First-principles data

According to ωB97M-V//ωB97X-D3(BJ), the gas-phase dissociation In(OEt)⁺ → In + OEt⁺ (rearranged) (remark: not checked against measurements) has a D(0 K) of 1.42 eV. At the transition-state theory on rev-vdW-DF2//r2SCAN+rVV10 level, the reaction O-H* + Hf(MeCp)2Me(OMe) → O-Hf(MeCp)2Me* + MeOH (Hf(MeCp)2Me(OMe) = methoxo(methyl)bis(methylcyclopentadienyl)hafnium) at a full inhibitor layer of acetylacetone (enol) (bound by Hacac + OH* → C5H7O2* + H2O; 3.3 per nm²) on amorphous HfO₂ with 6.7 OH/nm² (1.19 nm² slab cell, gas phase at 10 Pa) (remark: not checked against measurements; a higher saddle may lie on the way; a lower path may exist; a spectator ligand has slipped on or left its metal; a surface atom is drawn up, over an unknown barrier; an unconfirmed saddle; one patch of a glass that a learned potential made; with estimated vibrations) shows a log10(r_net / s⁻¹) per site at 150 °C, competing reactions neglected of -35.6, a log10(r_net / s⁻¹) per site at 250 °C, competing reactions neglected of -29.6 and a log10(r_net / s⁻¹) per site at 350 °C, competing reactions neglected of -25.5.